DFT results

Formula  Symmetry  System  Functional  Remark  Change in relaxed ideal work of fracture per Au atom (energy at the new surface minus that in the bulk, negative if embrittling) [eV]  Relaxed (W<sub>sep</sub> − W<sub>sep</sub>,pure)/W<sub>sep</sub>,pure [%]
aluminium (Al)  Fm-3m, no. 225  cleavage fracture on a (111) plane decorated with Au_Al substitutional defects, gold sheet concentration 3.63/nm², equivalent to 1 in every 4 primitive planar cells, neutral supercell, split at an interlayer distance of 2.30 Å  PBEsol on rescaled r2SCAN geometries  the same calculation in r2SCAN missed its lab check  -0.17  -4.9